First-principles data

Task: estimate the PBE0-D3(BJ)//ωB97X-D3(BJ) result for the gas-phase dissociative electron attachment e⁻ + LaCl3(OMe2) → LaCl2(OMe2) + Cl⁻ (remark: not checked against measurements).
Answer: thermochemical threshold energy at 0 K 1.96 eV

Task: estimate the PBE0-D3(BJ)//ωB97X-D3(BJ) result for the gas-phase dissociative electron attachment e⁻ + WOBr → WBr + O⁻ (remark: not checked against measurements).
Answer: thermochemical threshold energy at 0 K 5.95 eV

Task: estimate the ωB97M-V//ωB97X-D3(BJ) result for the gas-phase dissociative electron attachment e⁻ + CH2CHO → CH2=C=O + H⁻ (parent molecule: vinoxy radical) (remark: not checked against measurements).
Answer: thermochemical threshold energy at 0 K 0.72 eV

Q: What does ωB97M-V//ωB97X-D3(BJ) give for the gas-phase ion-pair formation e⁻ + Te(SiMe3) → Te⁻ + SiMe3⁺ + e⁻ (remark: not checked against measurements)?
A: The thermochemical threshold energy at 0 K is 7.11 eV.

Task: estimate the PBE0-D3(BJ)//ωB97X-D3(BJ) result for the gas-phase dissociative ionization e⁻ + BH2(iPr) → BH2⁺ + iPr + 2 e⁻ (remark: not checked against measurements).
Answer: thermochemical threshold energy at 0 K 12.45 eV

Q: What does B2GP-PLYP-D3(BJ)//ωB97X-D3(BJ) give for the gas-phase dissociative ionization e⁻ + BCl2(OiPr) → BCl2⁺ + OiPr + 2 e⁻ (remark: not checked against measurements)?
A: The thermochemical threshold energy at 0 K is 13.21 eV.

Task: estimate the r2SCAN-D4//ωB97X-D3(BJ) result for the gas-phase ion-pair formation e⁻ + Bi(NMe2)3 → Bi(NMe2)2⁺ + NMe2⁻ + e⁻ (remark: not checked against measurements).
Answer: thermochemical threshold energy at 0 K 7.38 eV

Q: What does r2SCAN-D4//ωB97X-D3(BJ) give for the gas-phase dissociative ionization e⁻ + NiS → Ni⁺ + S + 2 e⁻ (remark: not checked against measurements)?
A: The thermochemical threshold energy at 0 K is 12.18 eV.

Task: estimate the B2GP-PLYP-D3(BJ)//ωB97X-D3(BJ) result for the gas-phase electron-impact dissociative ionization e + SiCl(OSiH3) → Si(OSiH3)⁺ + Cl + 2e (remark: not checked against measurements).
Answer: thermochemical threshold energy at 0 K 10.78 eV

Task: estimate the PBE0-D3(BJ)//ωB97X-D3(BJ) result for the gas-phase dissociative electron attachment e⁻ + CF2ClCF2Cl → CF2ClCF2⁻ (as loosely held pieces) + Cl (parent molecule: 1,2-dichlorotetrafluoroethane) (remark: not checked against measurements).
Answer: thermochemical threshold energy at 0 K 1.18 eV

Task: estimate the CCSD(T)//ωB97X-D3(BJ) result for the ionizing collision of an electron with a free ZrF3Cl molecule producing ZrF2Cl + F⁺ + 2e (remark: not checked against measurements).
Answer: thermochemical threshold energy at 0 K 23.99 eV

Task: estimate the CCSD(T)//ωB97X-D3(BJ) result for the gas-phase electron-impact dissociative ionization GaH3(OH2) + e⁻ → GaH3⁺ (weakly bound complex) + H2O + 2e⁻ (remark: not checked against measurements).
Answer: thermochemical threshold energy at 0 K 10.75 eV

Q: What does CCSD(T)//ωB97X-D3(BJ) give for the gas-phase ion-pair formation e⁻ + ZnHMe → ZnMe⁺ + H⁻ + e⁻ (remark: not checked against measurements)?
A: The thermochemical threshold energy at 0 K is 9.92 eV.

Q: What does PBE0-D3(BJ)//ωB97X-D3(BJ) give for the gas-phase electron-impact dissociative ionization Ge(NH2) + e⁻ → NH2⁺ + Ge + 2e⁻ (remark: not checked against measurements; an atom's spin-orbit lowering may be too small)?
A: The thermochemical threshold energy at 0 K is 14.70 eV.

Task: estimate the r2SCAN-D4//ωB97X-D3(BJ) result for the gas-phase dissociative electron attachment e⁻ + iPrCpH → iPrCp⁻ + H (parent molecule: 1-isopropylcyclopentadiene) (remark: not checked against measurements).
Answer: thermochemical threshold energy at 0 K 1.58 eV

Task: estimate the B2GP-PLYP-D3(BJ)//ωB97X-D3(BJ) result for the gas-phase dissociative electron attachment e⁻ + W(CO)4(CNMe) → W(CO)4⁻ + CNMe (CNMe: methyl isocyanide) (remark: not checked against measurements).
Answer: thermochemical threshold energy at 0 K 0.30 eV